Calculated properties

crystal	space group	method	result
ScNbPd6	P4/mmm	r²SCAN	nearest neighbours (Nb–Pd) 2.76 Å; nearest neighbours (Pd–Pd) 2.76 Å; nearest neighbours (Sc–Pd) 2.79 Å
tetragonal Hf4RhZn	No. 123	r²SCAN	electrons per atom (filled shells, Hf 5d) 3.1; band centre from the Fermi level (filled shells, Hf 5d) -1.85 eV; electrons per atom (filled shells, Rh 4d) 8.3; band centre from the Fermi level (filled shells, Rh 4d) -3.13 eV; electrons per atom (filled shells, Zn 3d) 9.9; band centre from the Fermi level (filled shells, Zn 3d) -7.37 eV
tetragonal Cr9FeB6	No. 87	r²SCAN	bulk modulus 239 GPa
rhombohedral ErHCl	No. 166	r²SCAN+rVV10	formation energy -1.70 eV/atom